Simulation summary

K₄OBr₂ (C2/m) | DFT (r2SCAN) | mass density: 2.68 g/cm3 | energy above the convex hull of competing phases: 30 meV per atom
TiNiP₈ (P3̄1c) | DFT (r2SCAN) | mass density: 3.87 g/cm3 | cohesive energy per atom: 4.03 eV per atom | Fermi-level density of states: 0.30 per eV per atom